First-principles data

a single Hf adatom on Cu(110) was studied in transition-state theory on r²SCAN+rVV10 (remark: this method missed its lab check on barriers; the adatom is metastable, as it's lower once it enters or rearranges the surface; the adatom is partly embedded, or the surface buckles under it), where its single-path hopping rate in the second most favorable direction at 25 °C equals 3.7e-26 s⁻¹, its single-path hopping rate in the second most favorable direction at 100 °C equals 1.5e-18 s⁻¹, its single-path hopping rate in the second most favorable direction at 250 °C equals 6.9e-10 s⁻¹ and its single-path hopping rate in the second most favorable direction at 400 °C equals 4.4e-05 s⁻¹.